DFT results

With DFT (r2SCAN), we obtain for orthorhombic FeMnZr (space group Imma) a number of electrons in occupied 4d states per Zr atom of 3.2, a normalized first moment of the occupied Zr 4d projected density of states about EF of -1.85 eV, a number of electrons in occupied 3d states per Mn atom of 5.8, a normalized first moment of the occupied Mn 3d projected density of states about EF of -1.86 eV, a number of electrons in occupied 3d states per Fe atom of 6.8 and a normalized first moment of the occupied Fe 3d projected density of states about EF of -1.93 eV.
Calculations on orthorhombic MnPt2Rh (space group Cmmm) with DFT (r2SCAN) yield a number of electrons in occupied 3d states per Mn atom of 5.5, a normalized first moment of the occupied Mn 3d projected density of states about EF of -3.15 eV, a number of electrons in occupied 4d states per Rh atom of 8.2, a normalized first moment of the occupied Rh 4d projected density of states about EF of -2.75 eV, a number of electrons in occupied 5d states per Pt atom of 9.0 and a normalized first moment of the occupied Pt 5d projected density of states about EF of -3.74 eV.
Calculations on monoclinic BiCdSe3Tl (space group P21/m) with r2SCAN+rVV10 yield a number of electrons in occupied 6s states per Tl atom of 1.9, a normalized first moment of the occupied Tl 6s projected density of states about the VBM of -4.33 eV, a number of electrons in occupied 6p states per Tl atom of 1.0, a number of electrons in occupied 6s states per Bi atom of 2.0, a normalized first moment of the occupied Bi 6s projected density of states about the VBM of -10.08 eV and a number of electrons in occupied 6p states per Bi atom of 2.3.
Calculations on hexagonal AgCdLa (space group P-6m2) with DFT (r2SCAN) yield a number of electrons in occupied 5d states per La atom of 2.6, a normalized first moment of the occupied La 5d projected density of states about EF of -1.71 eV, a number of electrons in occupied 4f states per La atom of 0.2, a normalized first moment of the occupied La 4f projected density of states about EF of -1.20 eV, a number of electrons in occupied 4d states per Ag atom of 9.8 and a normalized first moment of the occupied Ag 4d projected density of states about EF of -4.91 eV.